Calculations on InGaN2 (space group Pmc21) (-1.5% uniaxial strain along [010]) with PET-MAD-S 1.6 (machine-learned potential) yield a volume of 13.2 A^3/atom.
Calculations on tetragonal AsKMg (space group P4/nmm, no. 129) with LAK yield a volume of 26.8 A^3/atom.
Calculations on cubic N₈Si₅Ti (space group F-43m, no. 216) with DFT-LDA yield an effective mass of electrons of 1.43 mₑ.
With PET-OMAD-S (machine-learned potential), we obtain for Ti3MoN2 (space group Imm2) a minimum optical phonon frequency ω_min at the Γ point (imaginary modes negative) of 197.2 cm⁻¹.
Calculations on tetragonal GaIInP (space group P4mm, no. 99) with rev-vdW-DF2 yield a density of states N(E) averaged over approximately EF ± 0.2 eV of 0.443 states/eV per atom and a mean Fermi velocity ⟨vF⟩ of 6.486 10⁵ m/s.
With PBE+D3(BJ), we obtain for tetragonal O₄Sn₃Zn (space group I4mm, no. 107) (remark: without LO-TO splitting) a highest Γ-point phonon frequency of 551 cm⁻¹.
Calculations on beta-tin Ge (space group I41/amd) with PET-MAD-S 1.6 (machine-learned potential) yield a ΔE relative to the 2H diamond structure of 351.5 meV/atom.
Calculations on monoclinic ordered NiSi₀.₇₅Ge₀.₂₅ (space group Pm, no. 6) ((001) in-plane biaxial strain of -2.25%, no out-of-plane cell relaxation) with DFT (PBE) yield an average nearest-neighbor distance of 2.275 Å, a shortest Si nearest-neighbour distance of 2.254 Å and a maximum distance from Si to its first-shell neighbors of 2.676 Å.
With B3LYP, we obtain for orthorhombic Ga₂LiNaSe₄ (space group C222₁, no. 20) (+0.5% strain applied along the [010] axis) a calculated bandgap of 3.19 eV.
Calculations on rhombohedral AgIr₈La₃ (space group R3m, no. 160) with r2SCAN+D3(BJ)+SOC yield a density of states N(E) averaged over approximately EF ± 0.4 eV of 0.733 states/eV per atom.
Calculations on trigonal C₄PbSi₃ (space group P3m1, no. 156) (-0.75% strain applied along the [11-20] axis) with MACE-MPA-0 (machine-learned potential) (remark: without LO-TO splitting) yield a highest Γ-point phonon frequency of 785 cm⁻¹.
Calculations on trigonal S₆SnSr₂Zr (space group P-3m1, no. 164) with SevenNet-0 (machine-learned potential) (remark: without LO-TO splitting) yield a highest Γ-point phonon frequency of 343 cm⁻¹.